DFT results

Calculations on the POF2⁻ + F dissociation channel of electron attachment to an isolated POF3 molecule with r²SCAN-D4//ωB97X-D3(BJ) (remark: not checked against measurements) yield a thermodynamic threshold energy at 0 K of 2.87 eV. Calculations on electron-impact ion-pair formation from gas-phase SbBr2 giving SbBr⁺ and Br⁻ with ωB97M-V//ωB97X-D3(BJ) (remark: not checked against measurements) yield a thermodynamic threshold energy at 0 K of 7.57 eV. With r²SCAN-D4//ωB97X-D3(BJ), we obtain for the gas-phase ion-pair formation e⁻ + Ta(iPr)F4 → Ta(iPr)F3⁺ (rearranged) + F⁻ + e⁻ (remark: not checked against measurements) a thermodynamic threshold energy at 0 K of 9.44 eV. With B2GP-PLYP-D3(BJ)//ωB97X-D3(BJ), we obtain for the gas-phase dissociative electron attachment e⁻ + Rh(hfac)(C2H4) → Rh(C2H4)⁻ + hfac (hfac: hexafluoroacetylacetonato) (remark: not checked against measurements) a thermodynamic threshold energy at 0 K of 3.64 eV. Calculations on the gas-phase ion-pair formation e⁻ + SiMe(NMe2)3 → SiMe(NMe2)2⁺ + NMe2⁻ + e⁻ with ωB97M-V//ωB97X-D3(BJ) (remark: not checked against measurements) yield a thermodynamic threshold energy at 0 K of 8.81 eV. With PBE0-D3(BJ)//ωB97X-D3(BJ), we obtain for the SeF⁻ + F dissociation channel of electron attachment to an isolated SeF2 molecule (remark: not checked against measurements) a thermodynamic threshold energy at 0 K of 1.30 eV. Calculations on the gas-phase dissociative electron attachment e⁻ + Sc(SiH3)Cl2 → ScCl2⁻ + SiH3 with CCSD(T)//ωB97X-D3(BJ) (remark: not checked against measurements; spin-contaminated) yield a thermodynamic threshold energy at 0 K of 0.92 eV. With r²SCAN-D4//ωB97X-D3(BJ), we obtain for the gas-phase dissociative ionization e⁻ + AlMe(OSiMe3) → AlMe + OSiMe3⁺ (rearranged) + 2 e⁻ (remark: not checked against measurements) a thermodynamic threshold energy at 0 K of 10.49 eV. With B2GP-PLYP-D3(BJ)//ωB97X-D3(BJ), we obtain for electron-impact dissociative attachment of GeCl2 gas forming GeCl and Cl⁻ (remark: not checked against measurements) a thermodynamic threshold energy at 0 K of 0.53 eV. With CCSD(T)//ωB97X-D3(BJ), we obtain for the gas-phase dissociative ionization e⁻ + AsH(NHMe)2 → AsH(NHMe)⁺ + NHMe + 2 e⁻ (remark: not checked against measurements) a thermodynamic threshold energy at 0 K of 9.59 eV. Calculations on the gas-phase dissociative electron attachment e⁻ + SnH2Et2 → SnHEt2 + H⁻ with CCSD(T)//ωB97X-D3(BJ) (remark: not checked against measurements) yield a thermodynamic threshold energy at 0 K of 2.51 eV. Calculations on the gas-phase dissociative ionization e⁻ + ZnMe(CH2SiMe3) → ZnMe + CH2SiMe3⁺ (rearranged) + 2 e⁻ with ωB97M-V//ωB97X-D3(BJ) (remark: not checked against measurements) yield a thermodynamic threshold energy at 0 K of 9.55 eV.